DFT results

1. β-Si3N4(0001) terminated with 6.0 NH2 and 6.0 NH groups per nm², reaction N-H* + Y(MeCp)3 → N-Y(MeCp)2* + MeCpH (first ligand exchange), slab area 1.50 nm² per cell: r²SCAN+rVV10 Hirshfeld partial charge of the reacting H at the TS 0.04 e, Hirshfeld partial charge of the reacting Y at the TS 0.72 e, E_HOMO (slab, vs. vacuum, after reaction, any gas product removed) -4.27 eV, E_LUMO of the reacted slab vs. vacuum (any gas-phase product removed) -1.73 eV, net change over the step in the simulation cell's out-of-plane dipole (positive outwards, initial surface to final surface, any gas-phase product removed) -0.02 e Å